graphite(0001) surface, one impact of a neutral 48 eV Ar atom, incident along the normal, on a line that passes 0.70 Å from C at the top and 0.72 Å from C at the top, slab at 0 K by RPBE molecular dynamics (remark: not checked against measurements; the slab relaxed to another structure in this functional; one trajectory, not a mean) → kinetic energy of the reflected Ar 7.36 eV, share of its energy that the reflected Ar keeps 15.3 %